DFT (r2SCAN) predicts that Cr5Ga in P-3m1 has a formation energy of 0.0 eV per atom.
DFT (r2SCAN) predicts that B1 Cs1 Se3 in P2₁/c has a formation energy of -0.7 eV per atom.
DFT (LDA) gives NbIrGe in Pnma a formation energy of -0.6 eV per atom.
DFT (r2SCAN) gives B2 Ba1 Na4 O30 Si10 Ti2 in P1̄ a formation energy of -3.0 eV per atom.